crystal  system  method  d(H–C) of the forming bond [Å]  MBO of the forming H–C bond
Ta(CH3)3Cl2 + N2H4 → Ta(NH2NH)(CH3)2Cl2 + CH4 protolysis transition state in the gas phase  singlet pathway  ωB97X-D3(BJ)  1.43  0.43
activated complex in the gas-phase protolytic reaction Ti(CH3)Cl3 + HN(CH3)2 → Ti(N(CH3)2)Cl3 + CH4  singlet pathway  ωB97X-D3(BJ)  1.41  0.46
transition state of the gas-phase protolysis Ni(EtCp)2 + N2H4 → Ni(NH2NH)(EtCp) + EtCpH  singlet path; EtCpH: 1-ethylcyclopentadiene  ωB97X-D3(BJ)  1.25  0.66